Simulation summary

Within r²SCAN, a neutral oxygen monovacancy (VO) (site 6 of 8) in Hf2NbO8Ti (Pmm2) (24-atom supercell) is found to have a mean radial displacement of the defect's first coordination shell (positive outward) of 0.005 Å and a largest displacement of a host atom of 0.035 Å.
Neutral antisite calcium on the gold sublattice (CaAu) in AuCa2Pd3 (R-3m) (24-atom cell, μi = μi(pure element)) was studied in LDA (remark: doubtful: it includes the strain energy of another functional's geometry), where its E_f equals 0.75 eV.
Within rVV10, Hf3S5Te (P31m) is found to have a second-order elastic constant C13 of 9.05 GPa, a second-order elastic constant C33 of 33.99 GPa, a second-order elastic constant C44 of 8.41 GPa and a ν_VRH of 0.232.
Neutral antisite tellurium on the sulfur sublattice (TeS) (site 3 of 3) in Mo3ReS6Te2 (Pmm2) (24-atom supercell) was studied in HSE06+D3(BJ), where its electronic density of states near the Fermi level (within about 0.4 eV) equals 0.171 states/eV per atom.
Neutral antisite cobalt on the rhodium sublattice (CoRh) in Co3Mn4Rh (I4/mmm) (32-atom supercell) was studied in GGA-PBEsol, where its electronic density of states near the Fermi level (within about 0.4 eV) equals 0.877 states/eV per atom, its near-EF spin polarization equals 70.53 %, its net spin magnetization integrated over the cell equals 64.53 Bohr magnetons and its largest atomic spin magnetic moment equals 2.812 Bohr magnetons.
Within r²SCAN, Ge3Pb5Sc4 (Cm) is found to have a K0 of 65 GPa.
Within HSE, the (001) surface of NbNiGe (I4/mmm) (12.9 Å film) is found to have a WF of 3.23 eV.
Within HSE12s, the (010) facet of ordered Sc0.5Ga0.5N (C2/m) (4.6 Å slab) (remark: doubtful: the cell's symmetry or starting geometry may have kept it from a lower structure) is found to have a theoretical direct band gap of 0.616 eV.
Al4N6ScY (Pm) was studied in GGA-PBEsol, where its atomic volume equals 9.9 Å3/atom.
Neutral hydrogen at an interstitial site (H_i) in InMgZr2 (I4/mmm) (32-atom supercell) was studied in r2SCAN+SOC, where its electronic density of states near the Fermi level (within about 0.4 eV) equals 0.793 states/eV per atom.
Within r²SCAN, BaTlSb (P63mc) is found to have an average electron effective mass of 0.29 m_0.
A neutral In vacancy in Ni4CuIn (F-43m) (24-atom cell) was studied in SCAN (remark: not the ground state; doubtful), where its electronic density of states near the Fermi level (within about 0.4 eV) equals 0.988 states/eV per atom.